First-principles data

We ran LAK on r2SCAN geometries on an O atom (bonded to 1 In and 2 Zn at 1.91 to 2.03 Å) in amorphous InGaZnO$_{4}$ quenched at 270 K/ps (sample 3, generated by quenching, no defect introduced) (remark: such values missed their lab check; a learned potential made the glass) and found that its oxygen-17 quadrupolar coupling C_Q is 4.11 MHz.

When an O atom (bonded to 4 In; 3.16 Å from the defect) at interstitial H (charge -1; as H on metal; nearest metals In at 1.8 Å, In at 2.2 Å, Zn at 2.4 Å, In at 2.5 Å and In at 3.1 Å) in amorphous multicomponent oxide with In, Ga and Zn cations in a mole ratio of 4:2:3 is calculated with HSE06 on r2SCAN geometries (remark: such values missed their lab check; a learned potential made the glass; usually not the lowest form at this charge), the oxygen-17 quadrupolar coupling C_Q is 2.66 MHz.

We ran LAK on r2SCAN geometries on an O atom (bonded to 2 In and 1 Zn; 3.22 Å from the defect) at an O vacancy (charge 0; the missing O was bonded to 3 In; nearest metals In at 1.8 Å, In at 1.8 Å, In at 2.1 Å, Ga at 3.6 Å and Zn at 3.7 Å) in amorphous multicomponent oxide with In, Ga and Zn cations in a mole ratio of 3:1:2 (remark: such values missed their lab check; a learned potential made the glass) and found that its oxygen-17 quadrupolar coupling C_Q is 3.02 MHz.

We ran r2SCAN on an O atom (bonded to 1 In, 1 Ga and 2 Zn; 2.86 Å from the defect) at an O vacancy (charge 0; the missing O was bonded to 1 In, 1 Ga and 1 Zn; nearest metals In at 1.1 Å, Zn at 1.8 Å, Ga at 2.9 Å, Zn at 3.1 Å and Zn at 3.3 Å) in amorphous In-Ga-Zn oxide (In:Ga:Zn = 1:1:4) (remark: such values missed their lab check; a learned potential made the glass) and found that its oxygen-17 quadrupolar coupling C_Q is -3.09 MHz and its η (EFG) is 0.71.